First-principles data

[PET-OMat-S (machine-learned potential)] ordered V6WSi0.5Ge0.5 (Fm-3, No. 202): longitudinal acoustic velocity (polycrystalline average) = 5.956 km/s, shear sound speed (polycrystalline) = 2.926 km/s, Debye temperature derived from elastic moduli = 407.9 K
[PET-OMat-S (machine-learned potential)] Cr6IrRh (Pm-3, No. 200): longitudinal acoustic velocity (polycrystalline average) = 5.866 km/s, shear sound speed (polycrystalline) = 2.989 km/s, Debye temperature derived from elastic moduli = 429.7 K
[PET-OMat-S (machine-learned potential)] Co5Hf (F-43m, No. 216): longitudinal acoustic velocity (polycrystalline average) = 4.882 km/s, shear sound speed (polycrystalline) = 2.448 km/s, Debye temperature derived from elastic moduli = 351.5 K
[SevenNet-l3i5 (machine-learned potential)] K2ZrTaO6 (Fm-3m): longitudinal acoustic velocity (polycrystalline average) = 6.965 km/s, shear sound speed (polycrystalline) = 3.725 km/s, Debye temperature derived from elastic moduli = 512.6 K
[optB88-vdW] hcp Cu: longitudinal acoustic velocity (polycrystalline average) = 4.943 km/s, shear sound speed (polycrystalline) = 2.364 km/s, Debye temperature derived from elastic moduli = 347.5 K [expt.: Cu (Fm-3m): longitudinal speed of sound 4620 m/s, or 4.62 km/s (mode not stated in source), transverse speed of sound 2325 m/s, or 2.325 km/s (293 K); Cu (phase not stated): Debye temperature 343 K (calorimetric, from T^3 law near 0 K)]
[SevenNet-l3i5 (machine-learned potential)] CoNi5Te8 (F-43m, No. 216): longitudinal acoustic velocity (polycrystalline average) = 3.962 km/s, shear sound speed (polycrystalline) = 1.640 km/s, Debye temperature derived from elastic moduli = 197.6 K
[SevenNet-0 (machine-learned potential)] CoPd7 (Fm-3m): longitudinal acoustic velocity (polycrystalline average) = 4.555 km/s, shear sound speed (polycrystalline) = 2.054 km/s, Debye temperature derived from elastic moduli = 279.5 K
[PET-MAD-S 1.6+D3(BJ) (machine-learned potential)] Li4HF3 (Pm-3m): longitudinal acoustic velocity (polycrystalline average) = 7.902 km/s, shear sound speed (polycrystalline) = 4.968 km/s, Debye temperature derived from elastic moduli = 822.2 K